First-principles data

Crystal, Symmetry, Theory, ΔE_hull [meV per atom], Cohesive energy per atom [eV/atom], D_calc [g/cm3], Formation enthalpy with spin-orbit coupling [eV/atom]
BaWTeO₅F₂, P2₁/c, r2SCAN meta-GGA, 0.0, 5.34, 6.17, -2.509